compound	symmetry	theory	remark	ω_max(Γ) [1/cm]
iron digermanide (FeGe₂)	#123	PBE	without LO-TO splitting	289